DFT results

La2RuIr3 in P63/mmc, In substituting for Ir, 16.7% In; PBEsol; density of states within about 0.4 eV of the Fermi energy: 0.795 states/eV per atom
Sn3GaMg4Ba2 in C222, Zn(Mg) (site 2 of 3), 1 in 12; r2SCAN+SOC; density of states within about 0.4 eV of the Fermi energy: 0.323 states/eV per atom
Fe5GaP in P4/mmm; PBEsol; density of states within about 0.4 eV of the Fermi energy: 0.818 states/eV per atom; spin polarisation of the electronic states near the Fermi level: -61.35 %; maximum spin magnetic moment on a single atom: 2.341 μB
CuTi2Sb3 in P-4m2, As substituting for Sb (5-fold site), 1 in 12; PBEsol; density of states within about 0.4 eV of the Fermi energy: 0.693 states/eV per atom
Al3Np in Pm-3m, B(i)⁰, 32-atom cell; r2SCAN (remark: not the ground state); density of states within about 0.4 eV of the Fermi energy: 0.611 states/eV per atom; spin polarisation of the electronic states near the Fermi level: 31.31 %; total spin magnetic moment of the cell: 30.52 μB; maximum spin magnetic moment on a single atom: 3.619 μB
Zn2PdAg3Si4 in C2; HSE12; density of states within about 0.4 eV of the Fermi energy: 0.240 states/eV per atom
TlLa5Se4 in I4/m; PBEsol; density of states within about 0.4 eV of the Fermi energy: 0.510 states/eV per atom
ZnK3F6 in I4/m, Li(i)⁰, 30-atom cell; PBEsol; density of states within about 0.4 eV of the Fermi energy: 0.565 states/eV per atom
CuPd in R-3m, C(i)⁰, 32-atom cell; r2SCAN+rVV10; density of states within about 0.4 eV of the Fermi energy: 0.453 states/eV per atom
RhIrW2 in I4/mmm; HSEsol; density of states within about 0.4 eV of the Fermi energy: 0.359 states/eV per atom
HgCuF5 in C2/m, Al(Hg), 1 in 4; PBEsol (remark: doubtful: the moment doesn't fit the electron count, so bands are partly filled on this k-mesh); density of states within about 0.4 eV of the Fermi energy: 0.264 states/eV per atom; spin polarisation of the electronic states near the Fermi level: -5.05 %; total spin magnetic moment of the cell: 1.401 μB; maximum spin magnetic moment on a single atom: 0.877 μB
CuPd3Y4 in Pmm2, V(Y)⁰ (next to 2 Cu and 5 Pd), 32-atom cell; PBEsol; density of states within about 0.4 eV of the Fermi energy: 0.690 states/eV per atom
Zr4Se2Te3S3 in Cm; vdW-DF-cx; density of states within about 0.4 eV of the Fermi energy: 0.168 states/eV per atom
Nb3Ti5C4 in Cm, B(i)⁰, 24-atom cell; LDA; density of states within about 0.4 eV of the Fermi energy: 0.571 states/eV per atom
Ga2PdY3Mg3 in P31m, Ga(Mg)⁰, 27-atom cell; rMS-RPBEl; density of states within about 0.4 eV of the Fermi energy: 0.620 states/eV per atom
Rh2BaP2 in I4/mmm, Rh(P)⁰, 25-atom cell; vdW-DF3-opt1; density of states within about 0.4 eV of the Fermi energy: 0.434 states/eV per atom